Calculated properties

Cu (Fm-3m), pair of substitutional silicon (replacing copper) and interstitial oxygen atoms, 108-site supercell, pair separation 3.28 Å, 3 common host neighbors, O coordinated by 6 Cu / r²SCAN / closest O-Cu contact: 1.95 angstrom